| Compound | Case | Method | Remark | Shortest O–Hf bond length [Å] | Distance from O to its farthest bonded Hf neighbor [Å] | Distance from surface O to the bonded Zn atom of the adsorbate [Å] |
|---|---|---|---|---|---|---|
| fluorinated (001)-oriented m-HfO<sub>2</sub> slab with 7.6 bridge-bonded F atoms per nm² | surface O atom (bonded to 2 Hf, and to Zn of the adsorbate; 0.3 Å below the adsorbate-free surface's top heavy atom) beside intact adsorbed ZnEt2, 0.95 nm⁻² coverage | r²SCAN+rVV10 | one of several forms of this termination; the surface is metastable, as it has a lower form | 1.97 | 1.98 | 2.06 |